Zn3CdAl2P2N8 [P1] / r²SCAN / lowest zone-centre optic mode frequency (negative when imaginary) 110.5 cm-1
CdRhNiHg [F-43m] / MACE-MPA-0 (machine-learned potential) / lowest zone-centre optic mode frequency (negative when imaginary) 116.2 cm-1
KBiSTe [R3m, rhombohedral] / r²SCAN / lowest zone-centre optic mode frequency (negative when imaginary) 58.77 cm-1 / direction-averaged lattice contribution to the thermal conductivity at room temperature 1.205 W/mK / phonon thermal conductivity κ_ph in the plane normal to c at room temperature 1.383 W/mK / c-axis κ_lat at room temperature 0.849 W/mK / directionally averaged lattice thermal conductivity at room temperature without isotope scattering 1.207 W/mK
Na2AsInTe4 [P2/m, monoclinic] / MACE-MPA-0 (machine-learned potential) / lowest zone-centre optic mode frequency (negative when imaginary) 38.54 cm-1
BeMgSn2As4 [I-42m, tetragonal] / PET-OMAD-S (machine-learned potential) / lowest zone-centre optic mode frequency (negative when imaginary) 63.06 cm-1
Zr4GaZnC2 [P-6m2, hexagonal] / HSE / lowest zone-centre optic mode frequency (negative when imaginary) 55.02 cm-1
PtNi [R-3m, rhombohedral], -0.5% equibiaxial strain in (11-20) / r²SCAN / lowest zone-centre optic mode frequency (negative when imaginary) 131.3 cm-1
Ir8PdPt [P4/m, tetragonal] / MACE-MPA-0 (machine-learned potential) / lowest zone-centre optic mode frequency (negative when imaginary) 107.0 cm-1
Cd2Hg2SeS2Te [Pm, monoclinic], +2% [010] uniaxial strain, lateral dimensions fixed / SevenNet-l3i5 (machine-learned potential) / lowest zone-centre optic mode frequency (negative when imaginary) 19.33 cm-1
ordered Hf0.75Zr0.25O2 [C2/m, monoclinic] / GGA-PBEsol / lowest zone-centre optic mode frequency (negative when imaginary) 78.89 cm-1 / direction-averaged lattice contribution to the thermal conductivity at room temperature 15.79 W/mK / directionally averaged lattice thermal conductivity at room temperature without isotope scattering 15.89 W/mK
Ba2CuAgCd2S5 [Cm, monoclinic], +0.75% equibiaxial strain in (001) / HSE / lowest zone-centre optic mode frequency (negative when imaginary) 38.20 cm-1
Al6P5As [C222, orthorhombic], under 3 GPa / GGA-PBEsol / lowest zone-centre optic mode frequency (negative when imaginary) 101.5 cm-1 / direction-averaged lattice contribution to the thermal conductivity at room temperature 38.13 W/mK / directionally averaged lattice thermal conductivity at room temperature without isotope scattering 38.13 W/mK
Cs2Cd3Zr2S8 [P-1] / r²SCAN / lowest zone-centre optic mode frequency (negative when imaginary) 19.06 cm-1 / mean high-frequency relative permittivity 4.462 / mean long-wavelength refractive index 2.112
MgLaSn [P6_3/mmc, hexagonal] / HSE / lowest zone-centre optic mode frequency (negative when imaginary) 62.87 cm-1
ordered AlP0.75Sb0.25 [R3m, rhombohedral], +2.4% strain applied along the [0001] axis / GGA-PBEsol / lowest zone-centre optic mode frequency (negative when imaginary) 53.59 cm-1 / direction-averaged lattice contribution to the thermal conductivity at room temperature 22.86 W/mK / phonon thermal conductivity κ_ph in the plane normal to c at room temperature 29.82 W/mK / directionally averaged lattice thermal conductivity at room temperature without isotope scattering 23.04 W/mK
KZn4P2As [P4/mmm, tetragonal] / PBEsol+SOC / lowest zone-centre optic mode frequency (negative when imaginary) -41.41 cm-1